| Compound | Space group | Method | Result |
|---|---|---|---|
| tetragonal intermetallic La2AgZn4Ga3 | P-4m2 | DFT (r2SCAN) | La 5d PDOS at EF (states/eV/La atom) 0.75; La 4f PDOS at EF (states/eV/La atom) 0.080; Ag 4d PDOS at EF (states/eV/Ag atom) 0.055; Zn 3d PDOS at EF (states/eV/Zn atom) 0.012; Ga 4s PDOS at EF (states/eV/Ga atom) 0.024; Ga 4p PDOS at EF (states/eV/Ga atom) 0.34 |
| tetragonal intermetallic Ta2NbRh9 | P4/mmm | DFT (r2SCAN) | Ta 5d PDOS at EF (states/eV/Ta atom) 0.19; Nb 4d PDOS at EF (states/eV/Nb atom) 0.25; Rh 4d PDOS at EF (states/eV/Rh atom) 0.49 |
| cubic Ba2CmReO6 | Fm-3m | DFT (r2SCAN) | Ba 5d PDOS at EF (states/eV/Ba atom) 0.089; N_6d(EF) of curium in states/(eV·Cm atom) 0.052; N_5f(EF) of curium in states/(eV·Cm atom) 0.13; Re 5d PDOS at EF (states/eV/Re atom) 2.21; O 2p PDOS at EF (states/eV/O atom) 0.20 |
| Sr3Pd3Zn2 | Cmcm | DFT (r2SCAN) | Sr 4d PDOS at EF (states/eV/Sr atom) 0.46; Pd 4d PDOS at EF (states/eV/Pd atom) 0.12; Zn 3d PDOS at EF (states/eV/Zn atom) 0.006 |
| LaCu2In5 | Immm | DFT (r2SCAN) | La 5d PDOS at EF (states/eV/La atom) 0.50; La 4f PDOS at EF (states/eV/La atom) 0.16; Cu 3d PDOS at EF (states/eV/Cu atom) 0.064; In 5s PDOS at EF (states/eV/In atom) 0.069; In 5p PDOS at EF (states/eV/In atom) 0.20 |
| orthorhombic tantalum tungsten boride TaWB2 | Pmc21 | DFT (r2SCAN) | Ta 5d PDOS at EF (states/eV/Ta atom) 0.53; W 5d PDOS at EF (states/eV/W atom) 0.65; B 2p PDOS at EF (states/eV/B atom) 0.095 |
| MnFe | P4/nmm | DFT (r2SCAN) | Mn 3d PDOS at EF (states/eV/Mn atom) 0.42; Fe 3d PDOS at EF (states/eV/Fe atom) 0.52 |
| orthorhombic barium hafnium copper phosphide BaHf2CuP4 | Cmcm | DFT (r2SCAN) | Ba 5d PDOS at EF (states/eV/Ba atom) 0.15; Hf 5d PDOS at EF (states/eV/Hf atom) 0.22; Cu 3d PDOS at EF (states/eV/Cu atom) 0.29; P 3p PDOS at EF (states/eV/P atom) 0.36 |
| TiPd6In5 | Cmmm | DFT (r2SCAN) | Ti 3d PDOS at EF (states/eV/Ti atom) 1.53; Pd 4d PDOS at EF (states/eV/Pd atom) 0.20; In 5s PDOS at EF (states/eV/In atom) 0.070; In 5p PDOS at EF (states/eV/In atom) 0.27 |
| tetragonal intermetallic Hf3Au5 | P4/mmm | DFT (r2SCAN) | Hf 5d PDOS at EF (states/eV/Hf atom) 0.92; Au 5d PDOS at EF (states/eV/Au atom) 0.078 |
| NiPd4Cu4 | I4/mmm | DFT (r2SCAN) | Ni 3d PDOS at EF (states/eV/Ni atom) 1.06; Pd 4d PDOS at EF (states/eV/Pd atom) 0.31; Cu 3d PDOS at EF (states/eV/Cu atom) 0.15 |
| cubic ytterbium iron sulfide Yb2FeS4 | Fd-3m | DFT (r2SCAN) | Yb 5d PDOS at EF (states/eV/Yb atom) 0.039; Yb 4f PDOS at EF (states/eV/Yb atom) 3.10; Fe 3d PDOS at EF (states/eV/Fe atom) 0.46; S 3p PDOS at EF (states/eV/S atom) 0.066 |
| monoclinic lanthanum iridium silicide La3Ir2Si4 | C2/m | DFT (r2SCAN) | La 5d PDOS at EF (states/eV/La atom) 0.77; La 4f PDOS at EF (states/eV/La atom) 0.078; Ir 5d PDOS at EF (states/eV/Ir atom) 0.46; Si 3p PDOS at EF (states/eV/Si atom) 0.38 |
| YSc2Ru3 | P4/mmm | DFT (r2SCAN) | Y 4d PDOS at EF (states/eV/Y atom) 0.47; Sc 3d PDOS at EF (states/eV/Sc atom) 0.40; Ru 4d PDOS at EF (states/eV/Ru atom) 0.83 |
| orthorhombic intermetallic MgNi2Bi4 | Cmcm | r2SCAN+rVV10 | Ni 3d PDOS at EF (states/eV/Ni atom) 0.46; Bi 6s PDOS at EF (states/eV/Bi atom) 0.027; Bi 6p PDOS at EF (states/eV/Bi atom) 0.42 |
| tetragonal Gd2Ti2O5Te2 | I4/mmm | r2SCAN+rVV10 | Gd 5d PDOS at EF (states/eV/Gd atom) 0.086; Gd 4f PDOS at EF (states/eV/Gd atom) 0.016; Ti 3d PDOS at EF (states/eV/Ti atom) 0.37; O 2p PDOS at EF (states/eV/O atom) 0.011; Te 5s PDOS at EF (states/eV/Te atom) 0.001; Te 5p PDOS at EF (states/eV/Te atom) 0.37 |
| hexagonal intermetallic SrPd2Al3 | P6/mmm | DFT (r2SCAN) | Sr 4d PDOS at EF (states/eV/Sr atom) 0.52; Pd 4d PDOS at EF (states/eV/Pd atom) 0.17; Al 3p PDOS at EF (states/eV/Al atom) 0.42 |
| triclinic intermetallic MgIn3Ga | P-1 | DFT (r2SCAN) | In 5s PDOS at EF (states/eV/In atom) 0.12; In 5p PDOS at EF (states/eV/In atom) 0.29; Ga 4s PDOS at EF (states/eV/Ga atom) 0.075; Ga 4p PDOS at EF (states/eV/Ga atom) 0.35 |
| orthorhombic intermetallic Pd3Pt3In2 | Pmmm | DFT (r2SCAN) | Pd 4d PDOS at EF (states/eV/Pd atom) 0.86; Pt 5d PDOS at EF (states/eV/Pt atom) 0.88; In 5s PDOS at EF (states/eV/In atom) 0.17; In 5p PDOS at EF (states/eV/In atom) 0.11 |
| cubic intermetallic LaYRuPd | F-43m | DFT (r2SCAN) | La 5d PDOS at EF (states/eV/La atom) 0.41; La 4f PDOS at EF (states/eV/La atom) 0.042; Y 4d PDOS at EF (states/eV/Y atom) 0.42; Ru 4d PDOS at EF (states/eV/Ru atom) 0.66; Pd 4d PDOS at EF (states/eV/Pd atom) 0.31 |
| CaPaV2O8 | I-4m2 | DFT (r2SCAN) | Ca 3d PDOS at EF (states/eV/Ca atom) 0.017; Pa 6d PDOS at EF (states/eV/Pa atom) 0.13; Pa 5f PDOS at EF (states/eV/Pa atom) 1.01; V 3d PDOS at EF (states/eV/V atom) 1.00; O 2p PDOS at EF (states/eV/O atom) 0.061 |
| tetragonal intermetallic CaPt2Zn4 | P42/mnm | DFT (r2SCAN) | Ca 3d PDOS at EF (states/eV/Ca atom) 0.22; Pt 5d PDOS at EF (states/eV/Pt atom) 0.15; Zn 3d PDOS at EF (states/eV/Zn atom) 0.008 |
| hexagonal intermetallic Mg5Ir2 | P63/mmc | DFT (r2SCAN) | Ir 5d PDOS at EF (states/eV/Ir atom) 0.42 |
| W6AlSi | Pm-3 | DFT (r2SCAN) | W 5d PDOS at EF (states/eV/W atom) 0.50; Al 3p PDOS at EF (states/eV/Al atom) 0.11; Si 3p PDOS at EF (states/eV/Si atom) 0.11 |